PBEsol ΔSCF on r2SCAN+rVV10 geometries predicts that a C atom (in a molecule with no bond to the surface; bonded to 2 H and 2 C; one of 2 alike) of intact adsorbed BuOH on amorphous SiO2 with 4.1 OH per nm² (coverage 0.69 per nm²) (remark: not checked against measurements; one small patch, and a learned potential made the glass; the surface is metastable, as it has a lower form) has a core-level C 1s binding-energy shift (relative to C bonded to 2 H and 2 C in gaseous BuOH, a mean over 2 such atoms) of -0.80 eV.
PBEsol ΔSCF on r2SCAN+rVV10 geometries gives a C atom (bonded to 3 H and Al; one of 2 alike) of intact adsorbed AlHMe2 on amorphous HfO2 with 6.7 OH per nm² (coverage 0.84 per nm²) (remark: not checked against measurements; one small patch, and a learned potential made the glass) a core-level C 1s binding-energy shift (relative to C bonded to 3 H and Al in gaseous AlHMe2) of -1.96 eV.
PBEsol ΔSCF on r2SCAN+rVV10 geometries predicts that a C atom (bonded to 2 H, O and C) of intact adsorbed EtOH on OH-terminated α-Al2O3(1-102) with terminal and bridging OH densities of 4.1 and 4.1 nm⁻², respectively (adsorption density 0.82 nm⁻²) (remark: not checked against measurements) has a core-level C 1s binding-energy shift (relative to C bonded to 2 H, O and C in gaseous EtOH) of -0.64 eV.